First-principles data

crystal; symmetry; case; functional; remark; result
bare m-HfO₂(001) surface; -; reacted HCOOH (split into CHO2 (on Hf) and H (on O)), θ = 0.95 nm⁻²; r2SCAN on r2SCAN+rVV10 geometries; "the surface is metastable, as it has a lower form; other products may be lower"; adsorbate-induced vacuum level shift relative to the adsorbate-free surface -0.38 eV
hydroxylated β-Ga2O3(010), with 5.8 terminal OH and 5.8 bridging OH per nm²; -; "C atom (in C9H17N2Zr; bonded to H, 2 C and Zr; one of 5 alike) of the adsorbed product of the step O-H* + ZrCp(NMe2)3 → O-Zr(C5H5)(NMe2)2* + HNMe2, coverage 0.73 per nm²"; PBEsol ΔSCF on r2SCAN+rVV10 geometries; "not checked against measurements; the product may have lower forms"; ΔEB(C 1s) relative to C(H, 2 C, Zr) in gaseous ZrCp(NMe2)3 -0.34 eV
InGaZnO₄; P2/m; Zn-on-Ga antisite defect next to a Hf-for-In substitution, Ga and Zn ordered in rows, charge +1, spin 1/2, on the In site with 6 O at a mean 2.19 Å, about Cs symmetry, nucleus: O with 1 Ga at 1.94 Å and 2 Zn at 2.05 Å, with the most spin; DD-PBE0 on HSE06 geometries; -; "¹⁷O A_iso -54.5 MHz; anisotropic part b of the ¹⁷O hyperfine interaction (A∥ = a_iso + 2b) -125 MHz; nuclear quadrupole coupling constant of ¹⁷O -12.8 MHz; net unpaired spin inside the atomic Voronoi polyhedron 0.824 electrons"
amorphous In-Zn oxide (In:Zn = 1:2); -; O atom (bonded to 3 In and 1 Zn at 2.01 to 2.19 Å), defect-free, quenched sample 7; r²SCAN; "such values missed their lab check; a learned potential made the glass; the sign means little, as η is near 1"; "¹⁷O C_Q -1.27 MHz; asymmetry ηQ of the quadrupole coupling tensor 0.93"
Ga₃AlP₄; P4̄3m; In-for-Ga substitution, atomically ordered alloy; HSE06; -; "d_min(In–P), q = 0 2.49 Å; off-center displacement of In (charge state 0) 0.00 Å"
amorphous InGaZnO_x (In/Ga/Zn molar ratio 1/1/2); -; "Zn atom (bonded to 4 O; 3.18 Å from the defect) at an O vacancy (charge +2; the missing O was bonded to 2 In and 2 Zn; nearest metals Zn at 2.3 Å, In at 2.3 Å, In at 2.4 Å, Zn at 2.9 Å and Zn at 3.2 Å)"; HSE06 on r2SCAN geometries; "such values missed their lab check; a learned potential made the glass; includes a lasting rearrangement of the glass"; nuclear quadrupole coupling constant C_Q of ⁶⁷Zn 26.1 MHz
clean InN(0001) surface with indium adatoms in a (2×2) arrangement; -; neutral P atom on N's site, 1.30 nm² slab cell; RPBE//r2SCAN+rVV10; "r2SCAN+rVV10 missed its lab check; includes a rearrangement of the surface"; segregation energy from layer 6 to layer 4, negative if favorable -0.22 eV
amorphous In-Ga-O with In:Ga = 1:5; -; "O atom (neighbours Ga at 1.78 Å (which has 5 O), Ga at 1.78 Å (4 O); 3.88 Å from the defect) at an O vacancy (charge 0; the missing O was bonded to 2 In and 2 Ga; nearest metals Ga at 1.0 Å, Ga at 2.2 Å, In at 2.2 Å, In at 2.8 Å and Ga at 3.2 Å)"; r2SCAN with a full core hole; "such values missed their lab check; a learned potential made the glass"; "O K-edge absorption onset shift relative to the same atom without the defect -1.29 eV; defect-induced shift of the same atom's O K-edge absorption centroid -0.24 eV"
Si0.5Ge0.5(100)-(2×1), with one H on each dimer atom; -; "etch step (*Ge)(*Si)GeF2 + HF(g) → (*Ge)GeF3 + *SiH (HF breaking the Ge-Si back bond; once the site has reacted with 1 HF), at the Ge that starts bonded to F at 1.75, F at 1.77, Si at 2.39 and Ge at 2.43 Å, whose 2.39 Å bond breaks, 1.22 nm² cell"; r2SCAN+rVV10; "not checked against measurements; one random arrangement of the alloy"; "adsorption energy of the pre-reaction complex (negative if exothermic) -0.45 eV; energy change on forming the product from the separated reactants -0.30 eV"
rhombohedral LaAlO₃; -; Re-for-Al substitution; HSE06; -; "d_min(Re–O), q = -2 2.11 Å; off-center displacement of Re (charge state -2) 0.01 Å"
α-cristobalite SiO₂(101) with a single-silanol density of 4.9 nm⁻²; -; "reaction O-AlMe2* + H2O2 → O-AlMe(OOH)* + CH4 (co-reactant's ligand exchange; following O-H* + AlMe3 → O-AlMe2* + CH4; the grafted Al is bonded to one O and one OH of the surface), periodic cell with a 1.63 nm² cross section"; HSE06-D3(BJ)//r2SCAN+rVV10; "not checked against measurements; includes a rearrangement after desorption"; energy cost of releasing the product molecule from the surface into the gas phase -0.14 eV
C_O with added H near the a-HfO₂/a-InGaZnO₄ interface; -; 3.1 Å from interface 1 on the amorphous InGaZnO₄ side; TASK; "one site in one model; a metastable level in HSE06; the glass itself may hold the carrier; the passivant doesn't stay bonded at the defect; includes a wider rearrangement of the stack; an unsure charge correction; its depth differs with its charge; the same calculation in HSE06 missed its lab check"; +6/+5 CTL referenced to the VBM of amorphous InGaZnO₄ 0.10 eV
fluorine-passivated wurtzite ZnO(101̄0) with 11.9 fluorine atoms per nm²; -; ligand transfer F* + MoO2Cl2 → Cl* + MoO2FCl, which hands Cl to a top Zn atom (originally bonded to 4 F and 1 O), lateral cell area of 1.34 nm²; transition-state theory on ωB97M-V//r2SCAN+rVV10; "r2SCAN+rVV10 missed its lab check on barriers; a lower path may exist; other bonds change too; the surface is metastable, as it has a lower form"; "log10 of the reaction rate per free site (s⁻¹) from the gas at 1 Torr and 250 °C 4.4; log10 of the reaction rate per free site (s⁻¹) from the gas at 1 Torr and 350 °C 3.8; log10(k/s⁻¹) from the adsorbed state at 150 °C 8.7; log10(k/s⁻¹) from the adsorbed state at 250 °C 9.6; log10(k/s⁻¹) from the adsorbed state at 350 °C 10.1"
O vacancy with added H near the amorphous HfO₂/amorphous SiO₂ interface; -; 0.8 Å from interface 1 on the amorphous SiO₂ side; HSE06; "one site in one model; shallow levels aren't counted; the passivant doesn't stay bonded at the defect; includes a wider rearrangement of the stack"; "stable charge state at the VBM of amorphous HfO₂ 3 e; equilibrium charge state at EF = EC in a-HfO₂ -1 e"
vdW heterojunction of 1L MgCl₂ on 1L GaS with antiparallel AbbA-BaC stacking order; -; bottom-up stacking notation, uppercase anions, strained into a commensurate 1×1 cell; HSE06 on r2SCAN+rVV10 geometries; not checked against measurements; "VBM relative to the vacuum level above (at 0.25 of the way from Γ to K) -6.688 eV; fraction of the VBM state localized on layer 1 from the bottom 98 %; fraction of the VBM state localized on layer 2 from the bottom 2 %; vacuum-aligned CBM at M (top-side vacuum reference) -3.479 eV; wavefunction weight on layer 1 from the bottom at the conduction band edge Ec 99 %; wavefunction weight on layer 2 from the bottom at the conduction band edge Ec 1 %"
substitution of Si by Mo at the coincidence interface formed by the Si-terminated (111) surface of CoSi₂ and the N-terminated (0001) surface of WC-type TaN; -; A = 0.86 nm² per solute, coincidence lattice of 7:12 surface meshes, azimuthal rotation 10.9°, TaN strained by -2.2% and -2.2%; r²SCAN; "not checked against measurements; an idealized interface, with no sites tried inside the TaN; a lower structure may exist; the clean interface may be only metastable; the conductor would break within itself first; the fracture surfaces are metastable"; free-surface segregation energy from a substitutional site in bulk CoSi₂ (negative if bound), solute on the CoSi₂ fracture surface -0.31 eV
W; Im-3m; ordered alloy with P on 1 of 16 W sites, neutral W15P cell of symmetry Pm-3m, in tension along [100], other stresses relaxed; PBEsol; -; "true stress in tension at 1% strain 3.34 GPa; true stress in tension at 2.5% strain 7.94 GPa; true stress in tension at 5% strain 14.3 GPa; true stress in tension at 7.5% strain 19.3 GPa; true stress in tension at 10% strain 22.6 GPa; true stress in tension at 12.5% strain 24.0 GPa"
amorphous InGaZnO_x (In/Ga/Zn molar ratio 2/1/2); -; metal with a share of the trapped electrons at an O vacancy (charge 0); HSE06 on r2SCAN geometries; "such values missed their lab check, which had only other elements; a learned potential made the glass; some sites may ionize in a larger cell"; "mean abs(C_Q) of ¹¹⁵In over 20 sites where the atom is In 216 MHz; minimum magnitude of the ¹¹⁵In quadrupolar coupling constant C_Q over 20 In sites 68 MHz; upper end of the range of ¹¹⁵In C_Q magnitudes at 20 indium sites 394 MHz; SD (1σ) of abs(C_Q) for ¹¹⁵In over 20 In sites 96 MHz; mean magnitude of the ¹¹⁵In quadrupolar coupling constant C_Q over the 3 sites coordinated by 3 O 334 MHz; mean magnitude of the ¹¹⁵In quadrupolar coupling constant C_Q over the 12 sites coordinated by 4 O 210 MHz"
clean Rh(111); -; loss peak (mostly the antisymmetric B-F stretch of F bonded to B) in the infrared difference spectrum (after less before, reacting groups only, field normal to the surface, 20 cm-1 line width) of the step F* + BF2* → BF3 (earlier: BF3 dissociates at its bond to F), lateral cell size 1.0 nm²; r2SCAN+rVV10; "not checked against measurements; the product may have lower forms"; IR intensity loss per cell (equivalent single line of the same peak height) 13 km/mol
amorphous Al₂O₃ surface with OH at an areal density of 7.2 nm⁻²; -; "surface Al atom (bonded to 5 O, and to O of the adsorbate; 1.9 Å below the adsorbate-free surface's top heavy atom) beside intact adsorbed Si(OEt)4, θ = 0.45 nm⁻²"; r2SCAN+rVV10; "one small patch, and a learned potential made the glass; the surface is metastable, as it has a lower form"; "min. Al-O bond distance 1.82 Å; max. Al-O bond distance 2.16 Å; Al–O(ads) bond length 2.03 Å"
ScAl; Pm3̄m; Ge-for-Sc substitution, rich limits from the elemental reference phases or the onset of spontaneous vacancy formation, neglecting secondary compound phases; r²SCAN; not checked against measurements; "solution energy of Ge under Sc-rich conditions, relative to bulk Ge 1.57 eV; solution energy of Ge under Al-rich conditions, relative to bulk Ge 0.59 eV"
CHCHO* → HCO* + CH* on Ir(100); -; -; harmonic transition-state theory on r2SCAN+rVV10//rev-vdW-DF2; the same calculation in rev-vdW-DF2 missed its lab check on barriers; "log₁₀ of the forward rate constant kf (s⁻¹) at 200 °C 1.9; log₁₀ of the forward rate constant kf (s⁻¹) at 300 °C 3.9; log₁₀ of the forward rate constant kf (s⁻¹) at 400 °C 5.3; log10 of the reverse reaction rate per site in s⁻¹ at unit coverages and 300 °C -2.7"
AlN; -; N vacancy next to a Ge-for-Al substitution, charge +1, spin 1/2, about Cs symmetry, nucleus: N with 3 Al at 1.89 to 1.91 Å and 1 Ge at 1.93 Å, 1.93 Å from the atom with the most spin; r2SCAN on HSE06 geometries; -; "¹⁴N quadrupole coupling constant e²qQ/h 1.66 MHz; net unpaired spin inside the atomic Voronoi polyhedron 0.060 electrons"
baddeleyite (ZrO₂); -; O vacancy next to a La-for-Zr substitution, charge 0, spin 1/2, on the O site with 3 Zr at a mean 2.09 Å, about C1 symmetry, nucleus: Zr with 6 O at 2.03 to 2.28 Å, with the most spin; DD-PBE0 on HSE06 geometries; "hardly checked against measurements for such a metal; much of the isotropic part may be the PAW potential's error; the isotropic part is numerically unsure by about 3 MHz; the orbital term is left out, and may be large; the isotropic part lacks core polarization"; ⁹¹Zr Fermi contact term A_iso -50.6 MHz